{"compound": "TaNb5N6", "space_group": "P-6m2", "method": "DFT (r2SCAN)", "DOS near E_F (about ±0.4 eV) [states/eV per atom]": 0.181}